formula & case & theory & remark & result \\
\hline
bare Pt(111) surface & reaction HfCp(NMe2)3 → Hf(NMe2)3* + C5H5* (HfCp(NMe2)3 = (cyclopentadienyl)tris(dimethylamido)hafnium), 1.07 nm² of surface per supercell & RPBE//r2SCAN+rVV10 & not checked against measurements; its electronic state is in doubt & reaction energy before product desorption, relative to the separated reactants, with the surface annealed 0.00 eV \\
α-cristobalite SiO2(101) with 4.9 single silanols per nm² & reaction O-H* + HfCl4 → O-HfCl3* + HCl at a full inhibitor layer of (dimethylamino)trimethylsilane (bound by SiMe3(NMe2) + H* → SiC3H9* + C2H7N; 2.5 per nm²), 1.63 nm² cell & optB88-vdW//r2SCAN+rVV10 & not checked against measurements & reaction energy before product desorption, relative to the separated reactants 0.31 eV; net reaction energy with reactants and products at infinite separation 0.55 eV \\
bare Ru(0001) & reaction [C4H9S]* + HfCp2Me2 → Me* + [C4H9S]Hf(C5H5)2Me (HfCp2Me2 = bis(cyclopentadienyl)dimethylhafnium) at a full inhibitor layer of butanethiol (bound by BuSH → C4H9S* + ½ H2; 5.7 per nm²), 1.57 nm² cell, gas at 10 Pa & transition-state theory on rev-vdW-DF2//r2SCAN+rVV10 & not checked against measurements; an inhibitor lifts off the surface, over an unknown barrier; from a constrained structure, not a true saddle; with estimated vibrations & lg(k/s⁻¹) for the reaction starting from the adsorbed state, 250 °C -53.8 \\
bare Cu(110) surface & reaction MoO2Cl2 → MoO2Cl* + Cl* at a full inhibitor layer of butanethiol (bound by BuSH → C4H9S* + ½ H2; 5.6 per nm²), 1.08 nm² of surface per supercell & r2SCAN+rVV10 & not checked against measurements; the inhibitors move aside, over an unknown barrier & reaction energy before product desorption, relative to the separated reactants -0.73 eV \\
aminated m-HfO2(001) (3.8 μ-NH2 and 3.8 μ-OH per nm²) & reaction O-H* + MoCl5 → O-MoCl4* + HCl, at a gas pressure of 10 Pa, in a 1.06 nm² simulation cell & transition-state theory on HSE06-D3(BJ)//r2SCAN+rVV10 & r2SCAN+rVV10 missed its lab check on sticking probabilities; the slab has a lower form; with estimated vibrations & log10 of the reverse rate constant in s⁻¹ at 250 °C 10.8; log10 of the reactive sticking coefficient at 250 °C 0.0 \\
(2×1) oxygen-covered W(110) surface (½ ML in threefold sites) & reaction RuO4 → RuO3* + O*, 1.13 nm² of surface per supercell & RPBE//r2SCAN+rVV10 & r2SCAN+rVV10 missed its lab check on barriers; a higher saddle may lie on the way; a lower path may exist; other bonds change too & transition-state energy relative to the separated reactants -4.46 eV \\
amorphous Al2O3 surface with an OH density of 7.2 nm⁻² & reaction C10H23Si* + H2 → C10H24Si + H* at a full inhibitor layer of (dimethylamino)dimethyl(octyl)silane (bound by SiMe2(nOct)(NMe2) + H* → SiC10H23* + C2H7N; 2.7 per nm²), at a gas pressure of 10 Pa, in a 1.11 nm² simulation cell & transition-state theory on ωB97M-V//r2SCAN+rVV10 & r2SCAN+rVV10 missed its lab check on layers' densities and losses; a lower path may exist; crowded by its periodic images; includes a surface proton's move; one patch of a glass that a learned potential made; other bonds change too; the loss may only thin the layer; the slab has a lower form; with estimated vibrations & log10(net TOF / s⁻¹) at 150 °C, without competing reactions -26.2; log10(net TOF / s⁻¹) at 250 °C, without competing reactions -20.8; log10(net TOF / s⁻¹) at 350 °C, without competing reactions -17.0; log10(net TOF / s⁻¹) at 450 °C, without competing reactions -14.4 \\
bare TiN(100) & tris(methylcyclopentadienyl)yttrium adsorbed on a full inhibitor layer of butanethiol (bound by BuSH → C4H9S* + ½ H2; 5.6 per nm²), less one molecule per cell,, 1.78 nm² cell & transition-state theory on r2SCAN+rVV10 & not checked against measurements; its electronic state is in doubt; the reference layer relaxed to a lower form; with estimated vibrations & Arrhenius activation energy of molecular desorption at 250 °C 0.55 eV; log10(ν_des / s⁻¹) for desorption of the intact molecule at 250 °C 18.2; log10 k_des (k_des in s⁻¹) for desorption of the intact molecule at 150 °C 11.7; log10 k_des (k_des in s⁻¹) for desorption of the intact molecule at 250 °C 12.9 \\
β-Si3N4(0001) with 6.0 OH and 6.0 NH per nm², carrying the product of O-H* + MoCp2H2 → O-MoH(C5H5)2* + H2 & reaction MoH(C5H5)2* + H2 → MoH2(C5H5)* + CpH, at a gas pressure of 10 Pa, in a 1.50 nm² simulation cell & transition-state theory on r2SCAN+rVV10 & not checked against measurements; the slab has a lower form; with estimated vibrations & log10(A / s⁻¹) for the reaction from the adsorbed state at 250 °C 10.5; lg(k/s⁻¹) for the reaction starting from the adsorbed state, 250 °C -8.9 \\
disordered RuO2 layer on Ru(0001), with 3.8 OH per nm² (a model of ruthenium's native oxide), carrying the product of WF6 → WF5* + F* (with further changes of bonds) & H2 adsorbed, 1.57 nm² of surface per supercell & transition-state theory on r2SCAN+rVV10 & not checked against measurements; one patch of a glass that a learned potential made; the precursor's own reaction is doubtful & log10 k_des (k_des in s⁻¹) for desorption of the intact molecule at 350 °C 13.1; log10 k_des (k_des in s⁻¹) for desorption of the intact molecule at 450 °C 13.0 \\